Simulation summary

the reaction SiHOC(CH3)(CHC(CH3)(O))* → acac* + SiH* on Si-terminated MnP-type RhSi(011) (axes b < a < c) (acac: acetylacetonate) was studied in RPBE//rev-vdW-DF2 (remark: not checked against measurements), where its ΔE of reaction with adsorbates at infinite separation equals 1.03 eV.
Within detailed balance with unit sticking on RPBE//rev-vdW-DF2, CO on the Si-terminated IrSi(011) surface (axes b < a < c) (remark: the same calculation in rev-vdW-DF2 missed its lab check on binding energies) is found to have a log₁₀ of the desorption rate coefficient in s⁻¹ at 200 °C of 5.5, a log₁₀ of the desorption rate coefficient in s⁻¹ at 300 °C of 7.3 and a log₁₀ of the desorption rate coefficient in s⁻¹ at 400 °C of 8.6.
The reaction Hf* + iPrOH(g) → Hf(OiPr)* + H* (on O) at a top Hf atom (originally bonded to 6 O) on clean m-HfO₂(-111) (1.31 nm² supercell) was studied in rev-vdW-DF2//r²SCAN+rVV10 (remark: not checked against measurements), where its reaction energy for uptake of the ligand equals -1.69 eV.
Within optB88-vdW//r²SCAN+rVV10, the reaction [C2F3O2]* + HfCp(NMe2)3 → NMe2* + [C2F3O2]Hf(C5H5)(NMe2)2* (HfCp(NMe2)3 = (cyclopentadienyl)tris(dimethylamido)hafnium) at a full inhibitor layer of CF3COOH (bound by CF3COOH → C2O2F3* + ½ H2; 6.3 per nm²), less one molecule per cell, on bare Ru(0001) (1.57 nm² cell) (remark: not checked against measurements; from a constrained structure, not a true saddle; the adsorbed precursor is ionized, so this holds only at about one per cell) is found to have an E_a from the adsorbed state of 4.76 eV.